DFT results

| compound | system | theory | remark | Cl-Zr separation at the saddle point (bond formed in the reaction) [angstrom] | Si-F separation at the saddle point (bond formed in the reaction) [angstrom] | r(Si-Cl) at the TS, bond broken [angstrom] | r(F-Zr) at the TS, bond broken [angstrom] | lower bound on ν‡, the imaginary frequency at the saddle point [cm^-1] |
|---|---|---|---|---|---|---|---|---|
| amorphous ZrF4 | ligand transfer F* + SiHCl(CH3)2 → Cl* + SiHF(CH3)2, which hands Cl to a top Zr atom (originally bonded to 6 F), 1.39 nm² cell | r2SCAN+rVV10 | one site of one small amorphous model | 2.49 | 1.94 | 2.52 | 2.06 | 169 |